DFT results

- one iron atom on an unsupported GaS monolayer with one sulfur vacancy on the upper side: r2SCAN+rVV10 (remark: this method missed its lab check) maximum binding energy over all sites, relative to the free atom (positive = bound) 4.38 eV, transition-state energy for penetration relative to the free atom -1.37 eV, formation energy at the most stable site, referenced to bulk Fe 0.50 eV, energy of the penetration transition state referenced to bulk Fe 3.52 eV, energy of the most strongly bound site measured from the adatom state on the pristine sheet -3.68 eV, energy change from an adatom on the pristine sheet to the transition state for crossing the sheet -0.66 eV
- one Pb atom on a free-standing 1H-WSe₂ monolayer with a top-bottom Se vacancy pair at the closest possible separation: rev-vdW-DF2 on r2SCAN+rVV10 geometries (remark: the same calculation in r2SCAN+rVV10 missed its lab check) maximum binding energy over all sites, relative to the free atom (positive = bound) 2.70 eV, transition-state energy for penetration relative to the free atom 0.92 eV, energy of the most strongly bound site measured from the adatom state on the pristine sheet -1.76 eV, energy change from an adatom on the pristine sheet to the transition state for crossing the sheet 1.86 eV
- Al (space group No. 225), complex of substitutional Si_Al with off-centre F_Al, 108-site supercell, 4.48 Å apart, on lattice sites 4.88 Å apart, sharing 1 host neighbour, F beside 3 Al: PBEsol on rescaled r2SCAN geometries (remark: the same calculation in r2SCAN missed its lab check on indium's pairs in Cu and Ag; takes r2SCAN's k-mesh correction, which is too large for this functional; may include binding to the vacancy beside F) binding energy of the complex (positive if association is favoured) 0.018 eV
- one Mo atom on free-standing monolayer graphene with a single-hexagon pore of six missing atoms: HSE06+rVV10 on r2SCAN+rVV10 geometries (remark: the same calculation in r2SCAN+rVV10 missed its lab check) maximum binding energy over all sites, relative to the free atom (positive = bound) 7.47 eV, energy of the most strongly bound site measured from the adatom state on the pristine sheet -7.20 eV